DFT results

ZrSi3C2Ge2 (P3m1), at 15 GPa by PBEsol → cell length a 2.996 Å, cell length c 13.75 Å, ρ_calc 5.355 g/cm^3, mean NN distance 2.071 Å, minimum distance from Zr to its nearest neighbors 2.573 Å, maximum first-shell bond length around zirconium 2.996 Å
Ru4GeSi (P-6m2, No. 187), at 6 gigapascals by PBEsol → cell length a 4.173 Å, cell length c 5.205 Å, ρ_calc 10.68 g/cm^3, mean NN distance 2.460 Å, first-shell ⟨d⟩ at the Ru site 2.664 Å